Simulation summary

- TiAs$_2$O$_6$Cl$_2$ [P-3, trigonal]: HSE06+D3(BJ) CBM effective mass 2.37 m_0
- InScZnO4 [R3m]: r2SCAN CBM effective mass 0.28 m_0
- Sc4O4IBr3 [Cm]: r²SCAN+D3(BJ) CBM effective mass 2.58 m_0
- Li$_2$AgBiS$_4$ [I-42m, tetragonal]: optB88-vdW (remark: doubtful) CBM effective mass 0.34 m_0
- ScMoN$_3$ [Pmc2$_1$, orthorhombic]: r²SCAN+SOC CBM effective mass 0.79 m_0
- RbHI$_2$ [C2/c, monoclinic]: LDA CBM effective mass 0.33 m_0
- AuGaS$_2$ [P4$_2$/m, tetragonal]: r2SCAN CBM effective mass 1.08 m_0
- ZnAl$_2$O$_4$ [Cmcm, orthorhombic]: r²SCAN+D3(BJ)-ATM CBM effective mass 0.36 m_0
- K$_2$AcSbSe$_4$ [P2/m, monoclinic]: BLYP CBM effective mass 0.30 m_0
- Pb$_2$ClF$_5$ [I4mm, tetragonal]: HISS CBM effective mass 0.53 m_0
- YCO3F [P-62m]: PBEsol CBM effective mass 1.76 m_0
- InGa$_3$Al$_2$P$_6$ [Cm, monoclinic]: PBEsol CBM effective mass 0.36 m_0
- In2Ga3As3P2 [R3m]: r2SCAN CBM effective mass 0.05 m_0
- ScSb$_2$Se$_2$S$_2$Br [C2/m, monoclinic]: r2SCAN CBM effective mass 0.36 m_0
- LiGaSe$_2$ [P-4m2, tetragonal]: PBEsol CBM effective mass 0.16 m_0
- Sc$_2$Ge$_2$S$_7$ [C2/m, monoclinic]: r2SCAN CBM effective mass 0.29 m_0
- K$_3$Ta$_2$SbO$_9$ [P-3m1, trigonal]: r²SCAN+D3(BJ)-ATM CBM effective mass 0.90 m_0
- MgGaPO [Pca2$_1$, orthorhombic]: PBEsol CBM effective mass 0.23 m_0
- BeZn$_3$S$_4$ [P-43m, cubic]: AM05+U CBM effective mass 0.24 m_0
- BaSn$_2$Te$_3$ [P-3m1, trigonal]: BLYP CBM effective mass 0.19 m_0
- BaLu2S4 [Fd-3m]: PBEsol CBM effective mass 0.50 m_0
- CsKS [F-43m, cubic]: TASK CBM effective mass 0.44 m_0
- SrSnN$_2$O$_8$ [C2/m, monoclinic]: WC CBM effective mass 0.66 m_0
- AlNbO$_4$ [Pnc2, orthorhombic]: PBEsol (remark: doubtful) CBM effective mass 3.02 m_0